formula & space group & system & observed & functional & magnetic moment [μB/atom] \\
\hline
FeMnNi$_6$ & P4/mmm & on the lattice of MnFePd6 & - & PBEsol & 1.33 \\
CdMnTe$_2$ & P$\bar{4}$m2 & - & - & LDA+U & 0.00 \\
CoPtCu6 & P-6m2 & - & - & PBEsol & 0.18 \\
thortveitite-type Mn$_2$O$_7$P$_2$ & - & -0.5% biaxial strain in the (100) plane & - & LDA & 0.91 \\
rutile F$_2$Ni & - & -1.6% biaxial strain in the (001) plane & - & PBE+U & 0.00 \\
alpha-BiFeO$_3$ & - & +2% biaxial strain in the (0001) plane & BiFeO3 (perovskite): saturation moment per atom 0.01 μB (in a saturating field, 5 K, weak ferromagnetism of canted antiferromagnet, epitaxial film, SQUID magnetometry) & MS2 & 0.00 \\
CoFe$_2$Ni & P4/mmm & -0.5% uniaxial strain along [001] & - & LDA & 1.90 \\
VMoS2Se2 & P-6m2 & at 1.5 GPa & - & PBE+D3(BJ) & 0.14 \\
BFe & Pnma & -1% biaxial strain in the (010) plane & unstrained BFe (BFe type, Pnma): saturation moment per atom 0.56 μB (bulk magnetic measurements) & PBEsol & 0.54 \\
FeP$_2$S$_6$V & C2 & at 1 GPa & - & r2SCAN & 0.10 \\
MnS & P6$_3$/mmc & at 5 GPa & - & PBE & 0.00 \\
LiMnO$_2$ & P2/c & - & - & revPBE & 0.00 \\